Simulation summary

1. Ca3LaH9 [Cm], neutral La vacancy: DFT-r2SCAN net moment change per monovacancy (ΔM_vac) 0.00 Bohr magnetons
2. Ge8Ni7Ti9 [Pm], neutral Ti vacancy: DFT-r2SCAN net moment change per monovacancy (ΔM_vac) 1.98 Bohr magnetons
3. N3Sc3Zr [I-43m], neutral N vacancy: DFT-r2SCAN net moment change per monovacancy (ΔM_vac) 0.00 Bohr magnetons
4. Ag2Al4BiCuO12 [Pmmm], neutral O vacancy: DFT-r2SCAN net moment change per monovacancy (ΔM_vac) 2 Bohr magnetons
5. Ag3Be6O6(BO3) [P-62m], neutral O vacancy: DFT-HSE06 net moment change per monovacancy (ΔM_vac) 0.00 Bohr magnetons
6. MgHg2CdSe4 [I-42m], neutral Se vacancy: r²SCAN+rVV10 net moment change per monovacancy (ΔM_vac) 0.00 Bohr magnetons
7. AsBCaO5 [P31], neutral O vacancy: DFT-r2SCAN net moment change per monovacancy (ΔM_vac) 0.00 Bohr magnetons
8. InZr3N5 [Cmcm], neutral N vacancy: DFT-r2SCAN net moment change per monovacancy (ΔM_vac) 0.00 Bohr magnetons
9. Ge4K3O24Sr5Ta4 [P-43m], neutral O vacancy: DFT-r2SCAN net moment change per monovacancy (ΔM_vac) 0.69 Bohr magnetons
10. AsCuGeTe [R3m], neutral Te vacancy: r²SCAN+rVV10 net moment change per monovacancy (ΔM_vac) 0.00 Bohr magnetons
11. Mg11O21V10 [P-3m1], neutral Mg vacancy: DFT-r2SCAN net moment change per monovacancy (ΔM_vac) 0.00 Bohr magnetons
12. Ni3O20Ta7 [Cmmm], neutral O vacancy: DFT-r2SCAN net moment change per monovacancy (ΔM_vac) -0.02 Bohr magnetons
13. CoMn3MoN5 [P63mc], neutral N vacancy: DFT-r2SCAN net moment change per monovacancy (ΔM_vac) 0.23 Bohr magnetons
14. AlLiMg4O10V4 [P-1], neutral vanadium vacancy: r²SCAN+U net moment change per monovacancy (ΔM_vac) 1 Bohr magnetons
15. Ca4SiTe2 [Pnma], neutral Te vacancy: DFT-r2SCAN net moment change per monovacancy (ΔM_vac) 0.00 Bohr magnetons
16. O4Si3 [C2], neutral Si vacancy: DFT-r2SCAN net moment change per monovacancy (ΔM_vac) 0.00 Bohr magnetons